DFT results

[LDA+U] MnPt2O6 (P-31m, no. 162): net magnetic moment = 0.33 μB/atom
[r2SCAN+SOC] α-ThSi2-type LaGe2 (I41/amd), Al substituting for Ge, 1 in 20: density of states within about 0.4 eV of the Fermi level = 0.434 states/eV per atom
[r2SCAN] HfWTi2O8 (Cmmm): density of states within about 0.4 eV of the Fermi level = 0.541 states/eV per atom
[HSE06] SrAlNbO5 (C2/c, no. 15), Ti(Nb) center, 1 out of 4: calculated widest gap near the Fermi level = 3.811 eV, calculated gap between filled and empty levels = 0.398 eV, net spin moment of the cell = 1 μB, largest spin moment on one atom = 0.216 μB
[r2SCAN] RhCu5 (Cmmm, no. 65): volume = 11.9 Å³/atom
[r2SCAN] Ga4Al3P4As3 (R3m, no. 160), neutral As(Ga) center (site 3 of 4), 42-atom cell, μi = μi(pure element): formation energy = 2.68 eV
[LDA] TiCoGa2, (001) film, about 9 Å thick (on the ordered crystal's own axes), with In for the outermost Ga: work function = 4.19 eV
[PET-OMat-S (machine-learned potential)] Pb4CdSeSTe3 (Cm, no. 8): volume = 31.3 Å³/atom